First-principles data

Calculations on chalcopyrite silver aluminum ditelluride (element: Ag) with the filling of voids (r²SCAN) yield a silver atoms accommodated per host formula unit of 4. With the filling of voids (r²SCAN), we obtain for Ag2HgSiTe2Se2 [C2, #5] (element: Ag) a silver atoms accommodated per host formula unit of 2.